crystal & symmetry & case & method & density of states within about 0.4 eV of the Fermi energy [states/eV per atom] \\
\hline
YNi2SiGe & #28 & 2:2 superlattice & r2SCAN+rVV10 & 0.494 \\